{"compound": "Cd1 K1 Sn1 Te4 Tl1", "space_group": "I222, #23", "method": "PET-OMat-S (machine-learned potential)", "volume [Å³/atom]": 35.5}
{"compound": "Al6 S1 Se5", "space_group": "P3m1, #156", "system": "(0001) plane strained biaxially by +1.5%", "method": "r2SCAN+D3(BJ)", "volume [Å³/atom]": 24.8}